First-principles data

Crystal	Symmetry	Functional	Result
Al2UO6	P-31m	r²SCAN+U	density ρ 6.87 g/cc; energy relative to competing phases 14 meV/atom
LiBa2Ag3S4	Cm	r²SCAN+rVV10	density ρ 5.58 g/cc; cohesive energy of the solid 4.04 eV atom⁻¹